Crystal  Space group  Functional  N(E) within ~0.4 eV of E_F [states/eV per atom]
Ti₂PdIn  P4/mmm, #123  HSE12s  0.900